crystal  space group  system  theory  remark  N(E) within ~0.2 eV of E_F [states/eV per atom]  spin polarization around the Fermi energy [%]  maximum local spin moment [Bohr magnetons]
FeCo3Pt  P21/m  +1.5% biaxial strain in the (001) plane  HISS  doubtful: the cells may be in different spin or electronic states, so their differences needn't come from the stated change  0.219  -21.45  3.359